Simulation summary

HfF$_4$(100) facet, reaction HfH* + 3 F* → Hf vacancy + HfHF3(g) at a top Hf atom (originally bonded to 6 F), 1.52 nm² cell / rev-vdW-DF2//r²SCAN+rVV10 (remark: not checked against measurements) / energy required for desorption of the etch product: 2.59 eV
β-ZrF4(100), reaction Zr(OCH3)4* → Zr vacancy + Zr(OCH3)4(g) at a top Zr atom (originally bonded to 6 F), 1.54 nm² cell / ωB97M-V//r²SCAN+rVV10 (remark: not checked against measurements; a state may be metastable) / energy required for desorption of the etch product: 4.16 eV
NiCl2(10-14), reaction Ni(NH3)* + 2 Cl* → Ni vacancy + NiCl2(NH3)(g) at a top Ni atom (originally bonded to 5 Cl), 1.44 nm² cell / r²SCAN+rVV10 (remark: not checked against measurements) / energy required for desorption of the etch product: 3.38 eV
Cl-terminated ($\bar{1}$11) surface of monoclinic HfO$_2$ with 9.2 Cl atoms per nm², reaction Hf(OCH3)3* + Cl* → Hf vacancy + HfCl(OCH3)3(g) at a top Hf atom (originally bonded to 4 O and 3 Cl), 1.31 nm² cell / HSE06-D3(BJ)//r²SCAN+rVV10 (remark: not checked against measurements; includes the strain of a crowded layer; may include a rearrangement of the surface) / energy required for desorption of the etch product: 3.29 eV
fluorine-passivated α-Al$_2$O$_3$(0001) with 15.3 fluorine atoms per nm², reaction Al(dmae)2* + F* → Al vacancy + AlF(dmae)2(g) (dmae = 2-dimethylaminoethoxide) at a top Al atom (originally bonded to 3 O and 3 F), 1.37 nm² cell / r²SCAN+rVV10 (remark: not checked against measurements; a state may be metastable) / energy required for desorption of the etch product: 3.15 eV
clean In$_2$O$_3$(111) surface of the bixbyite phase, reaction InCl3(PEt3)* + 3 H* (on O) → In vacancy holding 3 H + InCl3(PEt3)(g) at a top In atom (originally bonded to 5 O), 1.78 nm² cell / HSE06-D3(BJ)//r²SCAN+rVV10 (remark: not checked against measurements; a state may be metastable; the last uptake includes an O atom's return to its site) / energy required for desorption of the etch product: 2.99 eV
δ-ZnCl2(100), reaction Zn(CH3CN)2* + 2 Cl* → Zn vacancy + ZnCl2(CH3CN)2(g) at a top Zn atom (originally bonded to 4 Cl), 1.82 nm² cell / ωB97M-V//r²SCAN+rVV10 (remark: not checked against measurements; a state may be metastable) / energy required for desorption of the etch product: 2.36 eV
α-AlF3(01-12) with one added AlF3 unit, reaction Al(hfac)* + 2 F* → AlF2(hfac)(g) at the added Al atom (originally bonded to 5 F), 1.92 nm² cell / HSE06-D3(BJ)//r²SCAN+rVV10 (remark: not checked against measurements; a state may be metastable) / energy required for desorption of the etch product: 2.63 eV
CoCl$_2$(10$\bar{1}$4) facet, reaction Co(PEt3)* + 2 Cl* → Co vacancy + CoCl2(PEt3)(g) at a top Co atom (originally bonded to 5 Cl), 1.49 nm² cell / RPBE//r²SCAN+rVV10 (remark: not checked against measurements; another spin state is close in energy) / energy required for desorption of the etch product: 0.18 eV
MgCl$_2$(10$\bar{1}$4) facet, reaction Mg(THF)2* + 2 Cl* → Mg vacancy + MgCl2(THF)2(g) at a top Mg atom (originally bonded to 5 Cl), 1.56 nm² cell / ωB97M-V//r²SCAN+rVV10 (remark: not checked against measurements; a state may be metastable) / energy required for desorption of the etch product: 2.64 eV
LaF$_3$(0001) facet, reaction La(NMe3)* + 3 F* → La vacancy + LaF3(NMe3)(g) at a top La atom (originally bonded to 9 F), 1.33 nm² cell / ωB97M-V//r²SCAN+rVV10 (remark: not checked against measurements) / energy required for desorption of the etch product: 6.37 eV
F-covered monoclinic ZrO$_2$($\bar{1}$11), 18.0 F atoms/nm², reaction Zr(hfac)2* + 2 F* → Zr vacancy + ZrF2(hfac)2(g) at a top Zr atom (originally bonded to already come out onto the surface, 6.4 Å from its site, and has 6 F), in a rebuilt form of the surface, 1.33 nm² cell / HSE06-D3(BJ)//r²SCAN+rVV10 (remark: not checked against measurements; crowded by its periodic images; the surface has many rebuilt forms, and lower ones may exist; the surface is metastable, as it has a lower form) / energy required for desorption of the etch product: 2.99 eV
($\bar{1}$11) surface of β-ZrF$_4$, reaction Zr(TMEDA)* + 4 F* → Zr vacancy + ZrF4(TMEDA)(g) (TMEDA = tetramethylethylenediamine) at a top Zr atom (originally bonded to 6 F), 1.80 nm² cell / ωB97M-V//r²SCAN+rVV10 (remark: not checked against measurements) / energy required for desorption of the etch product: 2.49 eV
fluorinated β-Ga$_2$O$_3$(010) with 11.6 F/nm², reaction Ga(hfac)3* → Ga vacancy + Ga(hfac)3(g) at a top Ga atom (originally bonded to 3 F and 2 O), 1.37 nm² cell / r²SCAN+rVV10 (remark: not checked against measurements; a state may be metastable; crowded by its periodic images; the surface is metastable, as it has a lower form) / energy required for desorption of the etch product: 3.09 eV
CuCl2(001), reaction Cu(HCOO)2* → Cu vacancy + Cu(HCOO)2(g) at a top Cu atom (originally bonded to 4 Cl), 1.67 nm² cell / r²SCAN+rVV10 (remark: not checked against measurements; a lower magnetic state may exist; a state may be metastable) / energy required for desorption of the etch product: 2.63 eV
fluorinated wurtzite ZnO (10$\bar{1}$0) surface with an F coverage of 11.9 nm⁻², reaction ZnH2* → Zn vacancy + ZnH2(g) at a top Zn atom (originally bonded to 4 F and 1 O), 1.34 nm² cell / rev-vdW-DF2//r²SCAN+rVV10 (remark: not checked against measurements; a state may be metastable; the surface is metastable, as it has a lower form) / energy required for desorption of the etch product: 1.62 eV
SnF$_4$(001) facet, reaction SnCl4* → Sn vacancy + SnCl4(g) at a top Sn atom (originally bonded to 6 F), 1.65 nm² cell / HSE06-D3(BJ)//r²SCAN+rVV10 (remark: not checked against measurements; a state may be metastable) / energy required for desorption of the etch product: 1.87 eV
ScF$_3$(100) slab at its fivefold-coordinated site, reaction ScI* + 2 F* → Sc vacancy + ScF2I(g) at a top Sc atom (originally bonded to 5 F), 1.62 nm² cell / r²SCAN+rVV10 (remark: not checked against measurements; the vacancy's form may be peculiar to r2SCAN+rVV10) / energy required for desorption of the etch product: 5.57 eV